First-principles data

Formula & Case & Method & Remark & Result \\
\hline
Si(111) with a monolayer of hydrogen (one H bound to each top Si) & reaction Si-H* + SiH2(NEt2)2 → Si-SiH2(NEt2)* + HNEt2 (ligand exchange on a hydrogen-ended surface), 1.15 nm² cell & HSE06-D3(BJ)//r2SCAN+rVV10 with a ωB97M-V cluster correction & not checked against measurements & forward barrier from the adsorbed state 1.15 eV; transition-state energy relative to the separated reactants 0.46 eV; reverse barrier from the adsorbed products 0.65 eV; effective activation barrier E$_{eff}$ (maximum height of any state above any preceding state, desorption included) 1.15 eV \\
α-cristobalite SiO2(101) with 4.9 single silanols per nm² & reaction O-SiH(NMe2)2* + H → O-SiH(NMe2)* + HNMe2 (ligand's removal by a hydrogen atom; following O-H* + SiH(NMe2)3 → O-SiH(NMe2)2* + HNMe2; the grafted Si is bonded to one O of the surface), 1.63 nm² cell & HSE06-D3(BJ)//r2SCAN+rVV10 with a ωB97M-V cluster correction & not checked against measurements; the saddle covers only part of the step & E$_a$ (relative to the adsorbed state) 0.51 eV; transition-state energy relative to the separated reactants 0.56 eV; ΔE‡_overall, largest rise from any state to a subsequent one, desorption step included 0.56 eV \\